{"compound": "ZrLiSe2", "space_group": "P-3m1", "system": "+0.75% strain applied along the [0001] axis", "method": "HSEsol", "remark": "without LO-TO splitting", "highest zone-center phonon [cm-1]": 330}